First-principles data

## BCo$_2$Fe in Pnma, (201)-oriented surface
DFT-r2SCAN results
work function: 4.69 eV

## half-Heusler MgPtSb, (100)-oriented surface
DFT-r2SCAN results
work function: 4.49 eV

## GaNb$_3$Si$_5$ in P3$_1$21, (10-12)-oriented surface
DFT-r2SCAN results
work function: 4.33 eV

## NPdY$_2$ in Cmcm, (150)-oriented surface
DFT (LDA) results
work function: 3.21 eV

## ReB2-type B$_2$W, (10-11)-oriented surface
DFT-r2SCAN results
work function: 4.72 eV

## BiPd2RhTe2 in Pnma, (110) surface
DFT-PBEsol results
work function: 4.49 eV

## La2Cu2Pb in Cmmm, (061) surface
DFT-r2SCAN results
work function: 3.25 eV

## Au$_3$Y in Cmcm, (001)-oriented surface
DFT-r2SCAN results
work function: 4.51 eV